Calculated properties

Within r²SCAN+rVV10, the removal of one surface atom as PtCl4(g) on Cl-adsorbed Pt(111) (θ = 7.5 Cl/nm², initially adsorbate-free surface) (in-plane supercell area: 0.80 nm2) (remark: not checked against measurements; an upper bound) is found to have a removal energy (at the easiest site found, with any ligands taken from the surface) of 5.87 eV.

Within ωB97M-V//ωB97X-D3(BJ), the gas-phase dissociative electron attachment e⁻ + HfCl4(NCMe) → HfCl3(NCMe) + Cl⁻ (NCMe: acetonitrile) (remark: not checked against measurements) is found to have a thermochemical threshold energy at 0 K of 1.18 eV.

free-standing monolayer GeS (puckered) was studied in HSE (remark: such values missed their lab check), where its valence band maximum relative to the vacuum level equals -5.59 eV.

LiMgAuSn (F-43m, #216) (crystal structure from r2SCAN) was studied in GGA-PBEsol (remark: the lattice has imaginary phonons at 295 K in one or more functionals), where its ballistic conductance per area (across the (001) plane) equals 0.290 ×10¹⁵ S/m², its ballistic conductance per area (across the (110) plane) equals 0.290 ×10¹⁵ S/m² and its ballistic conductance per area (across the (111) plane) equals 0.302 ×10¹⁵ S/m².

An In atom (bonded to 6 O; 3.83 Å from the defect) at an O vacancy holding one H (charge +1; as H on metal; the missing O was bonded to 2 In, 1 Ga and 1 Zn; nearest metals In at 2.1 Å, Ga at 2.1 Å, In at 2.2 Å, Zn at 2.4 Å and Zn at 3.4 Å) in amorphous 4:1:1 indium-gallium-zinc oxide was studied in r²SCAN (remark: not checked against measurements; a learned potential made the glass; without the cell's charged background, about 0.2 eV higher per unit of positive charge; with the core hole its sign may differ), where its initial-state In 1s binding-energy shift (relative to its element's mean in the defect-free film) equals -0.10 eV and its initial-state In 1s binding-energy shift (relative to the same atom without the defect) equals 0.05 eV.

the attack of H3PO4(aq) that breaks the Si–N bond of Si(NH2)F2-NH2 (a cluster representing silicon nitride) (3 extra explicit H2O, [etchant] = 1 M, associative pathway) was studied in ωB97M-V/C-PCM//B3LYP-D4 (remark: this method missed its lab check; in ωB97M-V/SMD it lies below a neighboring minimum, so is no barrier from that side), where its Gibbs energy of the second transition state relative to the separated reactants (H transfer, 25 °C) equals 32.2 kJ/mol and its Gibbs energy of the fifth transition state relative to the separated reactants (2 H transfers, 25 °C) equals -70.7 kJ/mol.

Tetrakis(dimethylamido)hafnium adsorbed on a full inhibitor layer of acetic acid (bound by AcOH + OH* → C2H3O2* + H2O; 3.4 per nm²) on a-SiO2 with a surface OH coverage of 4.1 per nm² (1.45 nm² periodic slab model) was studied in transition-state theory on r²SCAN+rVV10 (remark: not checked against measurements; one patch of a glass that a learned potential made; the slab has a lower form; with estimated vibrations), where its Arrhenius activation energy of molecular desorption (250 °C) equals 0.97 eV, its log10 of the prefactor of molecular desorption in s⁻¹ (250 °C) equals 22.3, its log10 of the rate constant of molecular desorption in s⁻¹ (150 °C) equals 10.7 and its log10 of the rate constant of molecular desorption in s⁻¹ (250 °C) equals 13.0.

Within r²SCAN + a Boltzmann size-effect model, YCo2Si2 (I4/mmm, #139) ((110) single crystal, in-plane transport perpendicular to [1-10], fully diffuse surface scattering (p = 0)) (remark: not checked against measurements; its bulk resistivity comes from a calculation that missed its lab check) is found to have a thin-film resistivity at 295 K (5 nm thick) of 14.8 μΩ cm, a thin-film resistivity at 295 K (10 nm thick) of 11.6 μΩ cm and a thin-film resistivity at 295 K (20 nm thick) of 9.73 μΩ cm.

Al self-diffusion along the Σ19 (331)[1-10] symmetric tilt grain boundary in fcc Al was studied in RPBE (remark: the same calculation in r2SCAN missed its lab check), where its migration barrier of the Al vacancy (along [1-10]) equals 0.25 eV, its migration barrier of the Al vacancy (along [11-6]) equals 0.56 eV and its migration barrier of the Al self-interstitial (along [1-10]) equals 0.26 eV.

Within rev-vdW-DF2, the decomposition of surface-bound CH3I to surface-bound CH3 and iodine adatom on Ru(0001) (remark: this method missed its lab check) is found to have an activation barrier from the adsorbed reactant of 0.33 eV and an energy of the transition state relative to the gas-phase reactant of -0.96 eV.

CuNbTe2 (P21/m, #11) (DFT-r2SCAN optimised structure, b0 < a0 < c0) was studied in LAK + Boltzmann transport with a constant relaxation time (remark: the same calculation in r2SCAN missed its lab check on Hall coefficients for a constant mean free path; so anisotropic that a polycrystal's value can lie far from the mean), where its ordinary weak-field Hall coefficient at 295 K (negative if electron-like) (averaged over directions) equals 3.21 ×10⁻¹⁰ m³/C.

Within RPBE on r²SCAN geometries, amorphous Ta40W35Si25 with one W atom replaced by Cu (mean of the per-site values) (remark: not checked against measurements; a learned potential made the glass; only 1 site gave a value; sites were chosen for an easy hop of the host's atom) is found to have a binding energy to a neighbouring W vacancy (positive if they attract) of 0.27 eV, a barrier to hop into a neighbouring W vacancy of 1.93 eV and an activation energy of the vacancy hop relative to W's own (barrier difference less binding) of -0.93 eV.

Within HISS, a V_O–2F complex near the a-SiO2/a-InGaZnO4 interface in model 2 (2.3 angstroms inside the InGaZnO4 (amorphous) from interface 1) (remark: one site in one model; includes a wider rearrangement of the stack; not checked against measurements) is found to have a binding energy (positive if bound) relative to 2 free F atoms (charge 0 before and after) of 10.13 eV.

Within transition-state theory on RPBE with PBEsol's prefactor, a single Cu adatom at a B step (with a triangular microfacet) of Rh(111) (remark: the same calculation in r2SCAN+rVV10 missed its lab check on barriers; only a scale, as the barrier is under 3 kT) is found to have a rate per path of hopping on the terrace (250 °C) of 1.8e+11 s⁻¹ and a rate per path of hopping on the terrace (400 °C) of 3e+11 s⁻¹.

H interstitial near the interface of SiO2 and Si0.75Ge0.25(001) strained to Si (0.9 Å into Si0.75Ge0.25 from interface 2, Si coordination 2 (charge +1) and 1 (charge -1)) was studied in HISS (remark: one site in one model; the same calculation in HSE06 missed its lab check), where its transition level above valence band of Si0.75Ge0.25 (+1/-1) equals 0.82 eV.

H⁺ release by C2H5N4⁺ in water to form its conjugate base C2H4N4 (ligand, in any protonation state: 3-amino-1,2,4-triazole) was studied in DLPNO-CCSD(T)/CBS//B3LYP-D4 plus ωB97M-V/SMD solvation with no outer waters and a literature proton hydration energy (remark: the same calculation in ωB97M-V/SMD missed its lab check; the method's mean absolute error on like measurements is 3.2 log units), where its pKa at 25 °C equals 2.9.